formula, symmetry, case, method, result
Ga3P2As, Pmn21, "Sb(As), 1 in 4", HSE06, calculated largest gap near E_F 1.647 eV; calculated energy gap between occupied and unoccupied states 1.647 eV
RhTaO4, P2/c, "Cu(i)^0, 48-atom cell", r²SCAN, calculated largest gap near E_F 0.816 eV; calculated energy gap between occupied and unoccupied states 0.000 eV
CdZn2S2Se, Cm, "Ag(Cd) (next to 4 S), 1 in 6", r²SCAN, calculated largest gap near E_F 1.653 eV; calculated energy gap between occupied and unoccupied states 0.000 eV
wurtzite-stannite Cu2HgSiSe4, -, "Pb(Cu), 1 in 8", HSE06, calculated largest gap near E_F 0.908 eV; calculated energy gap between occupied and unoccupied states 0.000 eV
Mg2ZnS2Se, Cmc21, "Ga substituting for Zn, 1 in 8", HISS, calculated largest gap near E_F 3.000 eV; calculated energy gap between occupied and unoccupied states 0.705 eV; total magnetic moment per cell 1 μ_B; largest local magnetic moment (spin contribution) 0.281 μ_B
Mg3Cd3S2Te4, P1, "Se substituting for Te (site 3 of 4), 1 in 12", HSE06, calculated largest gap near E_F 2.007 eV; calculated energy gap between occupied and unoccupied states 2.007 eV
Na2SrSnI6, R3, "Hg(Na) (site 2 of 2), 1 in 6", TASK, calculated largest gap near E_F 2.338 eV; calculated energy gap between occupied and unoccupied states 0.501 eV
BaCaZnTe3, Cmcm, "neutral Zn vacancy, 36-atom cell", HSE06, calculated largest gap near E_F 1.402 eV; calculated energy gap between occupied and unoccupied states 0.000 eV; largest local magnetic moment (spin contribution) 0.540 μ_B